First-principles data

cubic WO2 (tungsten oxide) (Fm-3m), (111) surface plane, slab thickness = 14.1 Å
functional: DFT-r2SCAN
specific surface energy: 1.11 J/m²

orthorhombic Ca-Ni-Cu-Sn compound Ca2NiCuSn4 (Amm2), (110) surface plane, slab thickness = 7.8 Å
functional: DFT (LDA)
remark: doubtful: it includes the strain energy of another functional's geometry
specific surface energy: 0.92 J/m²

Cs2InBiI6 (R-3), (10-10) surface, 5.1 Å film
functional: DFT-PBEsol
specific surface energy: 0.14 J/m²

cubic Ti-V-Ru-Sn compound TiVRuSn (F-43m), (110) surface plane, slab thickness = 6.7 Å
functional: DFT-PBEsol
specific surface energy: 2.01 J/m²